Calculated properties

Calculations on the etch step (*Si)2GeCl2 + HCl(g) → (*Si)GeCl3 + *SiH (HCl breaking the Ge-Si back bond; once the site has reacted with 1 Cl2; Ge in place of the reacting Si atom) on (2×1)-reconstructed Si(100) carrying one Cl on every dimer atom (periodic surface cell, 1.18 nm² in area) with RPBE//r2SCAN+rVV10 (remark: not checked against measurements; includes the strain of a crowded layer) yield an adsorption energy before reaction (negative if bound) of -0.14 eV and a reaction energy with the separated reactants as the zero of energy of 0.04 eV.

With rev-vdW-DF2//r2SCAN+rVV10, we obtain for the reaction O-AlMe(OiPr)* + O → O-Al(OiPr)(CH2)* + OH (hydrogen abstraction by a radical; following O-H* + AlMe2(OiPr) → O-AlMe(OiPr)* + CH4; the grafted Al is bonded to one O and one OH of the surface) on hydroxylated α-cristobalite SiO2(101) with 4.9 single silanols per nm² (slab model with a 1.63 nm² lateral cell) (remark: not checked against measurements) an adsorption energy before reaction (negative if bound) of -0.20 eV, an energy of reaction between isolated reactants and isolated products of -0.20 eV, a reaction energy to the adsorbed product state, referenced to the separated reactants, before desorption of -0.46 eV and an energy needed to release the adsorbed product into the gas phase of 0.26 eV.

Calculations on the etch step HCl(g) → Cl (on 3 Pt) + H (on 1 Pt) (HCl breaking its H-Cl bond) on adsorbate-free Pt(111) (periodic surface cell, 1.07 nm² in area) with rev-vdW-DF2//r2SCAN+rVV10 (remark: not checked against measurements; its electronic state is in doubt) yield an adsorption energy before reaction (negative if bound) of -0.25 eV and a reaction energy with the separated reactants as the zero of energy of -0.93 eV.

With RPBE//r2SCAN+rVV10, we obtain for the etch step (*N)2(*NH)SiH + HF(g) → (*N)2(*NH)SiF + H2(g) (HF replacing H) on β-Si3N4(0001) with a mixed termination of 6.0 NH2 nm⁻² and 6.0 NH nm⁻² (simulation box with 1.50 nm² in-plane area) (remark: not checked against measurements) a reactant adsorption energy (negative if bound) of -0.25 eV, an E(separated products) − E(separated reactants) of -1.32 eV, an E(adsorbed products) − E(separated reactants) of -1.26 eV and an energy required to desorb the volatile reaction product of -0.06 eV.

Calculations on the reaction AsH3(g) → AsH2* + H* (dissociative adsorption; AsH2 goes to the Ge atom and H to the Sn atom) at the two atoms of one dimer (bare Ge and bare Sn) on clean Ge(001) 2×1 (slab model with a 2.56 nm² lateral cell) with HSE06-D3(BJ)//r2SCAN+rVV10 (remark: not checked against measurements) yield an adsorption energy before reaction (negative if bound) of -1.02 eV and a reaction energy with the separated reactants as the zero of energy, to the product of -1.49 eV.

With RPBE//r2SCAN+rVV10, we obtain for the etch step Br2(g) → Br (on 1 Ga) + Br (on 1 N) (Br2 breaking its Br-Br bond) on clean GaN(10-10) (simulation box with 0.99 nm² in-plane area) (remark: not checked against measurements) a reactant adsorption energy (negative if bound) of -0.67 eV and a product energy minus the sum of the isolated reactant energies of -1.11 eV.

With ωB97M-V//r2SCAN+rVV10, we obtain for the ligand transfer F* + SiHCl(CH3)2 → Cl* + SiHF(CH3)2, which hands Cl to a top Al atom (originally bonded to 4 F and 2 O) on a-AlOF (periodic surface cell, 1.39 nm² in area) (remark: not checked against measurements; one site of one small amorphous model; the starting site has a lower form) an adsorption energy before reaction (negative if bound) of -0.79 eV, an E_rxn, isolated reactants to isolated products of -0.10 eV, a reaction energy to the adsorbed products, referenced to the separated reactants, excluding desorption of -1.25 eV and an energy of the desorbed gaseous product relative to its adsorbed state of 1.15 eV.

Calculations on the reaction NH3(g) + CH3* → NH2* + CH4(g) (exchange with a surface group; the molecule's H atom bonds to the surface group's C atom, and the rest of the molecule stays on the surface) at a surface Ga atom on otherwise hydrogen-terminated GaN(0001) surface with one substitutional silicon atom on the nearest same-sublattice top-layer site not bonded to the reaction site (3/4 ML H, with an H-terminated Ga neighbour, 1.05 nm² supercell) with HSE06-D3(BJ)//r2SCAN+rVV10 (remark: not checked against measurements) yield an adsorption energy before reaction (negative if bound) of -1.96 eV, an energy of reaction between isolated reactants and isolated products of -0.60 eV, a reaction energy to the adsorbed product state, referenced to the separated reactants, before desorption of -0.64 eV and an energy needed to release the adsorbed product into the gas phase of 0.03 eV.

With HSE06-D3(BJ)//r2SCAN+rVV10 with a ωB97M-V cluster correction, we obtain for the etch step (*Ge)(*Si)GeCl2 + HCl(g) → (*Si)GeCl3 + *GeH (HCl breaking the Ge-Ge back bond; once the site has reacted with 1 Cl2) on chlorine-passivated Si0.5Ge0.5(100)-2×1 surface with a single Cl bonded to every dimer atom (at the Ge that starts bonded to Cl at 2.18, Cl at 2.27, Si at 2.44 and Ge at 2.52 Å, whose 2.52 Å bond breaks, 1.22 nm² cell) (remark: not checked against measurements; includes the strain of a crowded layer; one random arrangement of the alloy) a reactant adsorption energy (negative if bound) of -0.16 eV and a product energy minus the sum of the isolated reactant energies of -0.41 eV.

Calculations on the reaction O-H* + Hf(NEtMe)4 → O-Hf(NEtMe)3* + HNEtMe (first ligand exchange) on mixed OH- and H-terminated Ge(100)-(2×1), one of each on every dimer, OH all on one side of the dimer row (slab model with a 1.28 nm² lateral cell) with r2SCAN+rVV10 (remark: not checked against measurements; crowded by its periodic images) yield an adsorption energy before reaction (negative if bound) of -1.38 eV.

Calculations on the ligand transfer F* + SiHCl(CH3)2 → Cl* + SiHF(CH3)2, which hands Cl to a top Mg atom (originally bonded to 5 F) on MgF2 (110) (periodic surface cell, 1.58 nm² in area) with ωB97M-V//r2SCAN+rVV10 (remark: not checked against measurements) yield an adsorption energy before reaction (negative if bound) of -0.99 eV and a reaction energy to the adsorbed products, referenced to the separated reactants, excluding desorption of -0.63 eV.

With RPBE//r2SCAN+rVV10, we obtain for the ligand transfer F* + AlCl(CH3)2 → Cl* + AlF(CH3)2, which hands Cl to a top Ca atom (originally bonded to 7 F) on CaF2 (111) (periodic surface cell, 1.52 nm² in area) (remark: not checked against measurements) an adsorption energy before reaction (negative if bound) of -0.60 eV, an E_rxn, isolated reactants to isolated products of -0.20 eV, a reaction energy to the adsorbed products, referenced to the separated reactants, excluding desorption of -1.01 eV and an energy of the desorbed gaseous product relative to its adsorbed state of 0.81 eV.

With r2SCAN+rVV10, we obtain for the ligand transfer O* + CCl4 → O-CCl3* + Cl*, which hands Cl to a top Sn atom (originally bonded to 5 O) on bare rutile SnO2(110) (1.29 nm² cell) (remark: not checked against measurements; sensitive to the slab's thickness) an adsorption energy before reaction (negative if bound) of -0.94 eV and a reaction energy relative to the separated reactants, at the most favorable site found of -2.59 eV.

Calculations on the ligand transfer F* + TiCl4 → Cl* + TiFCl3, which hands Cl to a top Hf atom (originally bonded to 5 F and 3 O) on F-covered monoclinic HfO2(-111), 18.3 F atoms/nm² (periodic surface cell, 1.31 nm² in area) with rev-vdW-DF2//r2SCAN+rVV10 (remark: not checked against measurements; the starting site has a lower form; the surface is metastable, as it has a lower form) yield an adsorption energy before reaction (negative if bound) of -0.30 eV and a reaction energy to the adsorbed products, referenced to the separated reactants, excluding desorption of -0.02 eV.

With RPBE//r2SCAN+rVV10, we obtain for the ligand transfer F* + Hacac → acac* + HF, which hands acac to a top Zr atom (originally bonded to 6 F) on β-ZrF4(-111) (1.80 nm² cell) (remark: not checked against measurements) an adsorption energy before reaction (negative if bound) of -0.13 eV, an E_rxn, isolated reactants to isolated products of 0.27 eV, a reaction energy to the adsorbed products, referenced to the separated reactants, excluding desorption of 0.86 eV and an energy of the desorbed gaseous product relative to its adsorbed state of -0.59 eV.

Calculations on the reaction O-H* + SiCl4 → O-SiCl3* + HCl (first ligand exchange) on hydroxylated α-Al2O3 substrate, (0001) face, bridging OH site density 15.3 nm⁻² (slab model with a 1.37 nm² lateral cell) with RPBE//r2SCAN+rVV10 (remark: not checked against measurements) yield an adsorption energy before reaction (negative if bound) of 0.21 eV, an energy of reaction between isolated reactants and isolated products of 0.50 eV and an energy of reaction from isolated reactants to isolated products, at the best site identified of 0.33 eV.

With r2SCAN+rVV10, we obtain for the etch step NF3(g) → F (on 1 Ti) + F (on 2 Ti) + NF (on 1 O), which frees NOF (NF3 breaking its N-F bond) on bare anatase TiO2(101) (1.16 nm² cell) (remark: not checked against measurements) an adsorption energy before reaction (negative if bound) of -0.44 eV and a reaction energy with the separated reactants as the zero of energy of -3.90 eV.

With HSE06-D3(BJ)//r2SCAN+rVV10, we obtain for the reaction H2(g) + Cl* → H* + HCl(g) (exchange with a surface group; the two bonds swap partners) at a surface C atom on 4H-SiC(000-1) with H on all other sites (adjacent C-H group, surface supercell of 0.98 nm²) (remark: not checked against measurements) an adsorption energy before reaction (negative if bound) of -0.07 eV, an energy of reaction between isolated reactants and isolated products of -0.70 eV, a reaction energy to the adsorbed product state, referenced to the separated reactants, before desorption of -0.90 eV and an energy needed to release the adsorbed product into the gas phase of 0.20 eV.

Calculations on the reaction O-H* + Ti(OiPr)4 → O-Ti(OiPr)3* + iPrOH (first ligand exchange) on hydroxylated (001) surface of monoclinic ZrO2, bearing 7.5 bridging OH groups per square nanometre (slab model with a 1.07 nm² lateral cell) with RPBE//r2SCAN+rVV10 (remark: not checked against measurements) yield an adsorption energy before reaction (negative if bound) of 1.10 eV, an energy of reaction between isolated reactants and isolated products of 0.78 eV, an energy of reaction from isolated reactants to isolated products, at the best site identified of 0.13 eV, a reaction energy to the adsorbed product state, referenced to the separated reactants, before desorption of 1.26 eV and an energy needed to release the adsorbed product into the gas phase of -0.48 eV.

Calculations on the reaction O-H* + HfCl4 → O-HfCl3* + HCl (first ligand exchange) on hydroxylated β-Ga2O3(010), with 5.8 terminal OH and 5.8 bridging OH per nm² (1.37 nm² cell) with ωB97M-V//r2SCAN+rVV10 (remark: not checked against measurements) yield an adsorption energy before reaction (negative if bound) of -2.67 eV, an energy of reaction between isolated reactants and isolated products of -0.90 eV, an energy of reaction from isolated reactants to isolated products, at the best site identified of -2.28 eV, a reaction energy to the adsorbed product state, referenced to the separated reactants, before desorption of -1.06 eV and an energy needed to release the adsorbed product into the gas phase of 0.15 eV.

Calculations on the reaction SiH4(g) → SiH3* + H* (dissociative adsorption; SiH3 goes to the P atom and H to the Ga atom) at two bonded surface atoms (bare Ga and bare P) on clean GaP(110) (1.25 nm² cell) with HSE06-D3(BJ)//r2SCAN+rVV10 (remark: not checked against measurements) yield a reactant adsorption energy (negative if bound) of -0.49 eV and an E_rxn of the product vs. separated reactants of -1.08 eV.

Calculations on the reaction N2H4(g) → N2H3* + H* (dissociative adsorption; N2H3 goes to the Al rest atom and H to the Al adatom) at an adatom and the nearest rest atom (bare Al and bare Al) on bare AlN(0001)-2×2 surface with Al adatoms (slab model with a 1.00 nm² lateral cell) with HSE06-D3(BJ)//r2SCAN+rVV10 (remark: not checked against measurements) yield an adsorption energy before reaction (negative if bound) of -2.17 eV and a reaction energy with the separated reactants as the zero of energy, to the product of -2.54 eV.

Calculations on the etch step *Ni + *OH + HBr(g) → *Ni-Br + H2O(g) (HBr turning OH into H2O; once the site has reacted with 1 HBr) on pristine NiO(100) surface (periodic surface cell, 1.38 nm² in area) with r2SCAN+rVV10 (remark: not checked against measurements; no Hubbard U) yield an adsorption energy before reaction (negative if bound) of -0.72 eV, an E_rxn, isolated reactants to isolated products of -0.22 eV and a reaction energy to the adsorbed products, referenced to the separated reactants, excluding desorption of -0.13 eV.

Calculations on the reaction O-Sn(OMe)3* + H2O → O-Sn(OH)(OMe)2* + MeOH (co-reactant's ligand exchange; following O-H* + Sn(OMe)4 → O-Sn(OMe)3* + MeOH; the grafted Sn is bonded to one O and one OH of the surface) on OH-terminated amorphous InGaZnO4 (6.9 OH/nm²) (slab model with a 1.16 nm² lateral cell) with RPBE//r2SCAN+rVV10 (remark: not checked against measurements; one patch of a glass that a learned potential made) yield an adsorption energy before reaction (negative if bound) of -0.27 eV, an energy of reaction between isolated reactants and isolated products of -0.16 eV, an energy of reaction from isolated reactants to isolated products, at the best site identified of -0.08 eV, a reaction energy to the adsorbed product state, referenced to the separated reactants, before desorption of -0.28 eV and an energy needed to release the adsorbed product into the gas phase of 0.12 eV.

Calculations on the reaction SiH2Cl2(g) → SiHCl2* + H* (dissociative adsorption) at the two atoms of one dimer (bare Si and bare Si) on clean Si0.75Ge0.25(001)-2×1, strained to the lattice of Si (−1.0%) (2.36 nm² cell) with rev-vdW-DF2//r2SCAN+rVV10 (remark: not checked against measurements; one random arrangement of the alloy) yield an adsorption energy before reaction (negative if bound) of -0.37 eV and a reaction energy with the separated reactants as the zero of energy, to the product of -2.19 eV.

Calculations on the ligand transfer F* + SiCl2(CH3)2 → Cl* + SiFCl(CH3)2, which hands Cl to a top In atom (originally bonded to 6 F) on InF3 (01-12) (periodic surface cell, 1.17 nm² in area) with ωB97M-V//r2SCAN+rVV10 (remark: not checked against measurements) yield an adsorption energy before reaction (negative if bound) of -0.50 eV, an E_rxn, isolated reactants to isolated products of -0.79 eV, a reaction energy to the adsorbed products, referenced to the separated reactants, excluding desorption of -1.23 eV and an energy of the desorbed gaseous product relative to its adsorbed state of 0.45 eV.

Calculations on the ligand transfer F* + SiCl4 → Cl* + SiFCl3, which hands Cl to a top Al atom (originally bonded to 6 F) on α-AlF3(01-12) at its sixfold site (1.92 nm² cell) with HSE06-D3(BJ)//r2SCAN+rVV10 (remark: not checked against measurements) yield an adsorption energy before reaction (negative if bound) of -0.64 eV, an E_rxn, isolated reactants to isolated products of -0.19 eV, a reaction energy to the adsorbed products, referenced to the separated reactants, excluding desorption of -1.18 eV and an energy of the desorbed gaseous product relative to its adsorbed state of 1.00 eV.

Calculations on the reaction NH3 → NH2* + H* (dissociative adsorption) on Ru(0001), with a quarter layer of O in hcp hollows (2×2) (1.01 nm² cell) with rev-vdW-DF2//r2SCAN+rVV10 (remark: not checked against measurements) yield an adsorption energy before reaction (negative if bound) of -1.50 eV, a reaction energy with the separated reactants as the zero of energy, to the product of -0.32 eV and a reaction energy relative to the separated reactants, product at the best site found of -0.95 eV.

Calculations on the ligand transfer Cl* + Si(CH3)3(NMe2) → NMe2* + SiCl(CH3)3, which hands NMe2 to a top Ni atom (originally bonded to 5 Cl) on NiCl2 (10-14) (periodic surface cell, 1.44 nm² in area) with RPBE//r2SCAN+rVV10 (remark: not checked against measurements) yield an adsorption energy before reaction (negative if bound) of 0.25 eV and an E_rxn, isolated reactants to isolated products of 0.07 eV.

With rev-vdW-DF2//r2SCAN+rVV10, we obtain for the reaction Hf(NMe2)4 → Hf(NMe2)3* + NMe2* (dissociative adsorption) on monolayer h-BN (simulation box cross-sectional area: 1.35 nm2) (remark: not checked against measurements) a reactant adsorption energy (negative if bound) of -0.61 eV and a reaction energy (from the separated reactants to the product, at the best site found) of 0.78 eV.

With HSE06-D3(BJ)//r2SCAN+rVV10, we obtain for the ligand transfer F* + AlCl(CH3)2 → CH3* + AlFCl(CH3), which hands CH3 to a top Y atom (originally bonded to 8 F) on YF3(010) (1.66 nm² cell) (remark: not checked against measurements) an adsorption energy before reaction (negative if bound) of -1.60 eV, an E_rxn, isolated reactants to isolated products of 0.93 eV, a reaction energy to the adsorbed products, referenced to the separated reactants, excluding desorption of -1.19 eV and an energy of the desorbed gaseous product relative to its adsorbed state of 2.12 eV.